Computed values

PbZnCd2SSe3 [Pm]
functional: PET-OMAD-S (machine-learned potential)
average volume per atom: 27.1 Å³ per atom

Zn2CdO3 [#69]
functional: GGA-PBEsol
remark: doubtful: it relaxed to a cell whose proportions differ from the given one's by over 8%
average volume per atom: 11.0 Å³ per atom

Cu5Sc [#216]
functional: GGA-PBEsol
average volume per atom: 12.9 Å³ per atom

Sc2GeSe [#166]
functional: PET-OMat-S (machine-learned potential)
average volume per atom: 21.0 Å³ per atom